| compound | symmetry | system | method | lowering of its energy by relaxation [eV] | mean bond length within the island [Å] | mean height above the clean terrace [Å] |
|---|---|---|---|---|---|---|
| copper | Fm-3m | 2D triangular Cu_10 cluster adsorbed on the (111) facet, non-reconstructed, single atomic layer continuing the substrate stacking, 6×6 surface unit cell, B-step terminated (triangular microfacets) | GGA-PBEsol | 0.25 | 2.466 | 1.95 |